DFT results

- GeSi2N4 (Pm), +1.5% uniaxial strain along [100]: PET-OMAD-S (machine-learned potential) atomic volume 11.2 Å^3/atom
- trigonal PbGeCO (P3m1, #156): rev-vdW-DF2 atomic volume 16.2 Å^3/atom